UNI [P4/nmm, No. 129] / r2SCAN+rVV10 / ΔEf -1.64 eV/atom
La [P6/mmm] / DFT-r2SCAN / ΔEf 0.01 eV/atom
Y4MgAl12 [Im-3m] / DFT-r2SCAN / ΔEf -0.38 eV/atom
LiBi3O4Br2 [Amm2, No. 38] / DFT-r2SCAN / ΔEf -1.44 eV/atom